When MnCoZn2(100) surface (I4/mmm) (d_slab = 3.6 Å) is calculated with GGA-PBEsol, the surface formation energy is 1.7 J m-2. We ran HSE on CaNiCN(100) surface (P4/nmm) (d_slab = 5.1 Å) (remark: doubtful: it includes the strain energy of another functional's geometry) and found that its surface formation energy is 1.4 J m-2. We ran r²SCAN on RhCu3(100) surface (I4/mmm) (d_slab = 5.5 Å) and found that its surface formation energy is 2.0 J m-2. We ran HISS on the (001) surface of ZrCuGe (Pnma) (11.0 Å film) (remark: doubtful: it includes the strain energy of another functional's geometry) and found that its surface formation energy is 2.3 J m-2. We ran GGA-PBEsol on CrB-type NiB(001) surface (d_slab = 8.9 Å) and found that its surface formation energy is 2.8 J m-2. When Pd5Sn2(110) surface (Ibam) (d_slab = 11.5 Å) is calculated with r2SCAN+D3(BJ)-ATM, the surface formation energy is 1.3 J m-2. We ran MACE-MPA-0 (machine-learned potential) on the (001) surface of BaNCOI (Pnma) (5.9 Å film) and found that its surface formation energy is 0.2 J m-2. We ran r²SCAN on AgInBi(001) surface (Immm) (d_slab = 11.7 Å) and found that its surface formation energy is 0.6 J m-2.